Calculated properties

Formula	Space group	Case	Theory	Result
rhombohedral Ge4Sn	R3m	-1.6% [0001] uniaxial strain	DFT (PBEsol)	DOS within ~0.2 eV of EF 0.050 states/eV per atom; strain energy Es 2.183 meV atom⁻¹; tension-positive uniaxial stress -1.830 GPa
trigonal SSe5W3	P3m1	-	rVV10	frequency of the lowest Γ-point optical mode (negative values denote imaginary frequencies) 14.32 1/cm
tetragonal NbNiRh	I4mm	-	DFT (PBEsol)	formation energy -0.3 eV per atom
monoclinic BiGe2SbSe5	Cm	-	SCAN	mean atomic volume 27 Å³/atom